First-principles data

[r2SCAN+rVV10] GdTlTe2 [#166], (0001) surface plane, top layer a half-occupied layer of Tl, then Te: calculated forbidden gap width at the crystal surface = 0.84 eV
[r2SCAN with HSE06 band edges] AgHg2BS4 [Pmn21], Be on B's site, in the growth that favours it most: defect formation energy with EF halfway between the VBM and CBM = 0.57 eV